Calculated properties

Cr3AlN2 in P63/mmc was studied in PBEsol+SOC, where its calculated energy band gap equals 0.0 eV.